DFT results

crystal & symmetry & method & atomic volume [Å³/atom] \\
\hline
Mg3 Pd2 & R-3 & r²SCAN & 17.9 \\
Ni1 Sn2 & P-1 & r²SCAN & 20.3 \\
Au9 Ba1 In2 & R-3m & r²SCAN & 21.2 \\
Pd1 Rh1 Y3 & P-1 & r²SCAN & 24.1 \\
Mg6 Pt1 Sn2 & Immm & r²SCAN & 24.0 \\
Ag2 Ga1 Se4 Tl1 & I-4 & r2SCAN+rVV10 & 26.6 \\
Cu1 Hf1 In1 S1 Se2 & Cmcm & r²SCAN & 22.3 \\
Br6 Ce1 Cs1 Tl2 & P21/c & r2SCAN+U & 41.1 \\
Cs2LaPaS4 & P2/m & r2SCAN+rVV10 & 30.8 \\
Fe17 Ni12 & I-43m & r²SCAN & 11.5 \\
Cd1 Co1 O7 P2 & P1 & r2SCAN+U & 11.5 \\
Cu1 Hf1 Sc1 Zr1 & P4mm & r²SCAN & 20.3 \\
Al4 Ir5 W1 & P4/mmm & r²SCAN & 13.7 \\
In1 Pd14 Sc1 & P4/mmm & r²SCAN & 15.4 \\
beryllium phosphate (Be3(PO4)2) & C2/c & r²SCAN & 9.7 \\
Mn2Pd8As & P4/mmm & r²SCAN & 15.3 \\
Al1 Zn1 Zr1 & Imma & r²SCAN & 17.0 \\
La1 Sc2 Zn1 & Immm & r²SCAN & 25.3 \\
C15H9BrMnN3O3 & P-1 & r2SCAN+rVV10 & 11.3 \\
Fe5 Ir6 Ru1 & Immm & r²SCAN & 13.4 \\
O6 Pb2 Pd1 & Pnnm & r²SCAN & 13.7 \\
Mg8CoSn2 & C2/m & r²SCAN & 21.4 \\
CuAu8 & I4/mmm & r²SCAN & 16.9 \\
MnPt15Zn4 & P4/mmm & r²SCAN & 14.8 \\
Cu1 Te3 Ti1 Tl1 & P21/m & r2SCAN+rVV10 & 27.0 \\
AgZnSn & I4/mmm & r²SCAN & 19.8 \\
Cr1 S6 Zr3 & R-3 & r²SCAN & 20.5 \\
Ir1 Mg3 Pd2 & Cmmm & r²SCAN & 15.3 \\
Co2ZrAl & Fm-3m & r²SCAN & 14.1 \\
Y(TeO3)F & P21/m & r²SCAN & 17.6 \\
Ge1 Si64 & P-43m & r²SCAN & 20.0 \\
P1 Ru1 S1 & P21 & r²SCAN & 15.1 \\